DFT results

Formula  System  Theory  Remark  Site-averaged aa component of the O Born effective charge tensor [e]  ⟨Z*_bb⟩ of O [e]  Born effective charge along c averaged over all O ions [e]
perovskite BaTiO3 with 4 Nd for Ba and 4 Al for Ti in 8 formula units  one quasi-random cell, stress-free, space group Cc, pseudocubic axes a ≤ b ≤ c  PBEsol on r2SCAN+rVV10 geometries  not checked against measurements  -2.80  -2.80  -2.77
Ruddlesden-Popper Sr4Ti3O10 with 2 La_Sr + 2 Na_Sr in a supercell of 2 formula units  lowest arrangement found, stress-free, space group Pc, the ideal Ruddlesden-Popper cell's axes a ≤ b  PBEsol on r2SCAN+rVV10 geometries  not checked against measurements; the Ruddlesden-Popper cell can't hold tilts that may lower it; its symmetry isn't settled  -2.99  -2.99  -2.62
perovskite-type CaTiO3 in which barium replaces 1 of the calcium atoms and zirconium replaces 1 of the titanium atoms in 8 formula units  one SQS supercell relaxed to zero stress, P1 symmetry, pseudocubic a ≤ b ≤ c  PBEsol on r2SCAN+rVV10 geometries  not checked against measurements  -3.02  -2.88  -2.79